gaseous SrF, name: strontium monofluoride by ωB97M-V//ωB97X-D3(BJ) → ΔE_relax (cation, neutral geometry → cation geometry) -0.08 eV, energy change of the anion on relaxation from the neutral geometry -0.01 eV
gaseous ReS, name: rhenium monosulfide by ωB97M-V//ωB97X-D3(BJ) (remark: a ground state's spin is unsure) → ΔE_relax (cation, neutral geometry → cation geometry) -0.03 eV, energy change of the anion on relaxation from the neutral geometry -0.01 eV